r2SCAN run on MnCuGa in Imma, (211) surface finished: specific surface energy = 1.22 J/m2
r²SCAN+rVV10 run on BaHgS2(111) in Pmc21 (remark: perhaps lowered by a distortion) finished: specific surface energy = 0.64 J/m2